Sr2Ag(BO3)2 [C2/m], at 300 K; r²SCAN; force from third-order IFCs as % of that from second-order IFCs at classical thermal displacements: 15; percentage share of four-phonon interactions in the scattering of heat-conducting phonons: 14; coherence contribution to lattice thermal conductivity in percent: 11
In3GaP4 [P-43m], at 600 K; r²SCAN; force from third-order IFCs as % of that from second-order IFCs at classical thermal displacements: 23; percentage share of four-phonon interactions in the scattering of heat-conducting phonons: 38; coherence contribution to lattice thermal conductivity in percent: 1